According to DFT-PBE, the barium calcium zirconium oxide BaCaZr2O6 in Cmcm has a formation energy of -3.28 eV per atom.
According to DFT-PBE, Mn2PtPd3Ni6 in Pmm2 has a volume of 12.9 Å³ per atom.
According to DFT-PBEsol, InGa2As2Sb in P3m1 (remark: doubtful) has a shear modulus (Hill average) of 29.52 GPa, a Young's modulus (Hill average) of 75.21 GPa, an elastic constant C11 of 97.06 GPa, an elastic constant C12 of 34.77 GPa, an elastic constant C13 of 29.80 GPa and an elastic constant C33 of 116.9 GPa.
At the DFT-PBEsol level, RhCo in P3m1 (+2.4% biaxial strain in the (0001) plane) shows a volume of 12.5 Å³ per atom.